gas-phase reaction SnF4(CO) → SnF4 + CO | ωB97M(2)//PBE0-D3(BJ) (remark: not checked against measurements) | bond dissociation enthalpy at 298 K 23.1 kJ/mol
the reaction Ta((CH3)3CN)(N(CH3)2)(NH2)* → Ta((CH3)3CN)(NH2)* + N(CH3)2* on N-terminated ε-TaN(10-11) | rev-vdW-DF2 (remark: this method puts whole depositions too far uphill) | reaction energy (each species adsorbed separately) -0.05 eV
tBuOH adsorbed on bare Cu(111), coverage 1.14 per nm², intact | r2SCAN+rVV10 | deformation energy of the surface 0.04 eV | deformation energy of the adsorbate 0.03 eV | interaction energy of the deformed adsorbate and surface -0.81 eV | nonlocal dispersion term of the adsorption energy -0.38 eV
gas-phase protolysis Mo(CH2CHCH2)Cp(CO)2 + HI → Mo(CH2CHCH2)I(CO)2 + CpH | ωB97X-D3(BJ) | reaction entropy at 298 K and 1 bar 46.1 J/(mol K) | zero-point contribution to the reaction enthalpy 7.1 kJ/mol
hydroxylated (-111)-oriented monoclinic HfO2 surface with 2.3 × 10¹⁴ terminal and 2.3 × 10¹⁴ bridging OH per cm², loss peak (mostly the O-H stretch of OH bonded to Hf) in the infrared difference spectrum (after less before, reacting groups only, field normal to the surface, 20 cm-1 line width) of the step Mo(CO)6 → Mo(CO)5* + CO, 1.3 nm² cell | r2SCAN+rVV10 (remark: not checked against measurements; the product may have lower forms) | infrared intensity lost (per cell, as that of one line of the same height) 17 km/mol
bixbyite indium oxide, nitrogen–germanium complex (N_O–Ge_In), charge +1, spin 1/2, on the In site with 6 O at a mean 2.18 Å, about C1 symmetry, nucleus: In with 5 O at 2.13 to 2.32 Å and 1 N at 2.25 Å, 2.25 Å from the atom with the most spin | DD-PBE0 on HSE06 geometries (remark: this charge is never the stable one) | quadrupole coupling eQVzz/h of ¹¹⁵In 101 MHz | net spin on the atom (in its Voronoi cell) -0.005 electrons
Si2ON2 (Cmc21), F on N's site | HSE | distance from the F atom to its nearest neighbour, Si (charge +2) 1.76 Å | displacement of the F atom from the lattice site (charge +2) 0.27 Å | distance from the F atom to its nearest neighbour, Si (charge 0) 1.61 Å | displacement of the F atom from the lattice site (charge 0) 1.49 Å | distance from the F atom to its nearest neighbour, Si (charge -1) 1.78 Å | displacement of the F atom from the lattice site (charge -1) 1.70 Å
gas-phase dissociative ionization e⁻ + Sn(OMe) → Sn + OCH3⁺ (rearranged) + 2 e⁻ | ωB97M-V//ωB97X-D3(BJ) (remark: not checked against measurements; an atom's spin-orbit lowering may be too small) | thermochemical threshold energy at 0 K 10.26 eV
amorphous multicomponent oxide with In, Ga and Zn cations in a mole ratio of 1:1:2, O atom (bonded to 1 In, 1 Ga and 2 Zn; 3.59 Å from the defect) at interstitial H (charge -1; as H on metal; nearest metals Zn at 1.7 Å, Ga at 1.7 Å, Zn at 2.9 Å, Zn at 3.0 Å and In at 3.3 Å) | LAK on r2SCAN geometries (remark: such values missed their lab check; a learned potential made the glass; usually not the lowest form at this charge; includes a lasting rearrangement of the glass) | quadrupole coupling C_Q of ¹⁷O -1.42 MHz
(100)-oriented freestanding β-Ga2O3 (C2/m) film 6 cation layers thick, indexed on a 12.2 × 3.0 × 5.8 Å cell, in-plane lattice relaxed, with areas as cut, bare | r2SCAN+rVV10 (remark: not checked against measurements) | effective coordination number in cation layer 1 (counted from the surface, mean of both faces) 4.5 | effective coordination number in cation layer 2 (counted from the surface, mean of both faces) 4.9 | effective coordination number in cation layer 3 (counted from the surface, mean of both faces) 4.9
NO* dissociation to N* and O* on the Ru(0001) surface | r2SCAN+rVV10//rev-vdW-DF2 (remark: the same calculation in rev-vdW-DF2 missed its lab check) | activation barrier from the adsorbed reactant 0.88 eV
polar orthorhombic (Pca21) HfO2 with B on 12.5% of the cation sites and compensating vacancies on 3.12% of the O sites, stress-free, one quasi-random Hf28B4O62 cell, single domain, axis 1 the long one and 3 along the polarization as counted from fluorite | GGA-PBEsol (remark: not checked against measurements) | elastic constant C11 303 GPa | elastic constant C22 298 GPa | elastic constant C33 344 GPa | elastic constant C23 98 GPa | elastic constant C13 98 GPa | elastic constant C12 99 GPa
amorphous In-Zn-O with In:Zn = 1:5, Zn atom (bonded to 4 O at 1.93 to 2.05 Å), defect-free, quenched sample 1 | r2SCAN with semicore states (remark: such values missed their lab check; a learned potential made the glass) | quadrupole coupling C_Q of ⁶⁷Zn 19.6 MHz
the reaction Si2H6* → 2 SiH3* on Ru/Si-terminated CsCl-type RuSi(110) | harmonic transition-state theory on r2SCAN+rVV10//rev-vdW-DF2 (remark: the same calculation in rev-vdW-DF2 missed its lab check on barriers; it probably has a faster way to split) | log10 of the backward rate constant in s⁻¹ (300 °C, per site at unit coverages) 4.9 | log10 of the reaction probability per collision from the gas (300 °C) 0.0
atomic H adsorbed on fluorinated rutile SnO2(110), with 4.7 terminal F and 4.7 bridging F per nm², coverage 0.78 per nm² | r2SCAN+rVV10 (remark: not checked against measurements; a self-trapped state could be lower; the gap nearly closes, so it's sensitive to the cell and method; depends on the slab's thickness) | adsorption energy (negative if bound) -2.91 eV | adsorption energy (against half a free H2 molecule) -0.58 eV
low-cristobalite SiO2(101) (single-silanol coverage: 4.9 nm⁻²), gain peak (mostly the antisymmetric C-H stretch of CH3 bonded to N; the lower in wavenumber of 2 such) in the infrared difference spectrum (after less before, reacting groups only, field normal to the surface, 20 cm-1 line width) of the step O-H* + SiMe2(NMe2)2 → O-SiMe(NMe2)2* + CH4, 1.6 nm² cell | r2SCAN+rVV10 (remark: such values missed their lab check in r2SCAN+rVV10; the product may have lower forms) | harmonic wavenumber 3037 cm-1